Computed values

Formula, Case, Theory, Remark, Hf 4f7/2 core-level shift with respect to the substrate line [eV]
bare monoclinic HfO2(-111), "surface Hf atom (bonded to 6 O, and to Cl of the adsorbate; 1.1 Å below the adsorbate-free surface's top heavy atom; one of 2 alike) beside intact adsorbed TaCl5, coverage 0.76 per nm²", HSE06 ΔSCF on r2SCAN+rVV10 geometries, "its lab check passed, but had no case like this; less sure for a transition metal in a compound", 0.14